When NiPtZn2 (I4/mmm) is calculated with r2SCAN meta-GGA, the permittivity at 633 nm (ε1) is -5.8 and the permittivity at 633 nm (ε2) is 16.
When LaCu8Al4 (I4/mmm, tetragonal) is calculated with r2SCAN meta-GGA, the permittivity at 633 nm (ε1) is -7.5 and the permittivity at 633 nm (ε2) is 15.
When Mg2PtIn (P4/mmm, tetragonal) is calculated with r2SCAN meta-GGA, the permittivity at 633 nm (ε1) is -21 and the permittivity at 633 nm (ε2) is 15.
When Sc2TiZnO (P4/mmm, tetragonal) is calculated with r2SCAN meta-GGA, the permittivity at 633 nm (ε1) is 1.7 and the permittivity at 633 nm (ε2) is 24.
We ran r2SCAN meta-GGA on SrCu4Zn8 (I4/mmm, tetragonal) and found that its permittivity at 633 nm (ε1) is -14 and its permittivity at 633 nm (ε2) is 14.
When ScPdPtCu (F-43m, cubic) is calculated with r2SCAN meta-GGA, the permittivity at 633 nm (ε1) is -5.6 and the permittivity at 633 nm (ε2) is 16.
When ZrAg2Zn3 (P4/mmm, tetragonal) is calculated with r2SCAN meta-GGA, the permittivity at 633 nm (ε1) is -12 and the permittivity at 633 nm (ε2) is 10.
We ran r2SCAN meta-GGA on Sc3Zr3RuBi2 (P-62m, hexagonal) and found that its permittivity at 633 nm (ε1) is 2.3 and its permittivity at 633 nm (ε2) is 18.
When Ba2Sc2Si2O (I4/mmm, tetragonal) is calculated with r²SCAN+rVV10, the permittivity at 633 nm (ε1) is 5.6 and the permittivity at 633 nm (ε2) is 10.
When AgCo2Se4 (Fd-3m) is calculated with r2SCAN meta-GGA, the permittivity at 633 nm (ε1) is 5.9 and the permittivity at 633 nm (ε2) is 16.
When Pt6Al2B (Fm-3m, cubic) is calculated with r2SCAN meta-GGA, the permittivity at 633 nm (ε1) is 8.8 and the permittivity at 633 nm (ε2) is 39.
We ran r2SCAN meta-GGA on Ca2Zn2Ge3 (Cmcm) and found that its permittivity at 633 nm (ε1) is 9.2 and its permittivity at 633 nm (ε2) is 19.
We ran r2SCAN meta-GGA on Mg5Ag4In4 (I4/m, tetragonal) and found that its permittivity at 633 nm (ε1) is -30 and its permittivity at 633 nm (ε2) is 19.
We ran r2SCAN meta-GGA on Zr2PdZn3 (Fmmm) and found that its permittivity at 633 nm (ε1) is -12 and its permittivity at 633 nm (ε2) is 28.
When PtAlSi (F-43m, cubic) is calculated with r2SCAN meta-GGA, the permittivity at 633 nm (ε1) is -5.8 and the permittivity at 633 nm (ε2) is 2.3.
When SrAu4Te (F-43m, cubic) is calculated with r2SCAN meta-GGA, the permittivity at 633 nm (ε1) is 12 and the permittivity at 633 nm (ε2) is 31.
When Ca2Mg3Au2Al (Cm, monoclinic) is calculated with r2SCAN meta-GGA, the permittivity at 633 nm (ε1) is -8.2 and the permittivity at 633 nm (ε2) is 14.
When ScPt2Au (I4/mmm, tetragonal) is calculated with r2SCAN meta-GGA, the permittivity at 633 nm (ε1) is 3.8 and the permittivity at 633 nm (ε2) is 30.
We ran r2SCAN meta-GGA on BaIr2In9 (P6/mmm, hexagonal) and found that its permittivity at 633 nm (ε1) is -6.4 and its permittivity at 633 nm (ε2) is 29.
We ran r2SCAN meta-GGA on Ba2PdPt2 (C2/c, monoclinic) and found that its permittivity at 633 nm (ε1) is 4.5 and its permittivity at 633 nm (ε2) is 15.
We ran r2SCAN meta-GGA on Au8In2Sn (Immm) and found that its permittivity at 633 nm (ε1) is -17 and its permittivity at 633 nm (ε2) is 17.
When ZrPd5Ge (P4/mmm) is calculated with r2SCAN meta-GGA, the permittivity at 633 nm (ε1) is 11 and the permittivity at 633 nm (ε2) is 34.
We ran r2SCAN meta-GGA on Ca2AgAu4Ga3 (P-4m2, tetragonal) and found that its permittivity at 633 nm (ε1) is -15 and its permittivity at 633 nm (ε2) is 12.
When Sc5Pd2 (Ibam, orthorhombic) is calculated with r2SCAN meta-GGA, the permittivity at 633 nm (ε1) is -3.1 and the permittivity at 633 nm (ε2) is 15.
We ran r2SCAN meta-GGA on In3Ga2Sn3 (P-1, triclinic) and found that its permittivity at 633 nm (ε1) is -35 and its permittivity at 633 nm (ε2) is 30.
When Ta3Mn (P4/mmm, tetragonal) is calculated with r2SCAN meta-GGA, the permittivity at 633 nm (ε1) is 0.03 and the permittivity at 633 nm (ε2) is 24.
We ran r2SCAN meta-GGA on Y2Al2Ge (Cmcm, orthorhombic) and found that its permittivity at 633 nm (ε1) is 7.8 and its permittivity at 633 nm (ε2) is 16.
When Eu2SnS4 (Pbam) is calculated with r²SCAN+rVV10, the permittivity at 633 nm (ε1) is 7.0 and the permittivity at 633 nm (ε2) is 1.2.
When CoNiPd2As2 (Ibam) is calculated with r2SCAN meta-GGA, the permittivity at 633 nm (ε1) is 2.6 and the permittivity at 633 nm (ε2) is 16.
When SrAgGe2 (Pnma, orthorhombic) is calculated with r2SCAN meta-GGA, the permittivity at 633 nm (ε1) is 6.2 and the permittivity at 633 nm (ε2) is 13.
When Y4MgS5 (I4/m) is calculated with r2SCAN meta-GGA, the permittivity at 633 nm (ε1) is -5.8 and the permittivity at 633 nm (ε2) is 3.7.
We ran r2SCAN meta-GGA on ScHf2Cu4Si4 (Immm) and found that its permittivity at 633 nm (ε1) is 9.3 and its permittivity at 633 nm (ε2) is 22.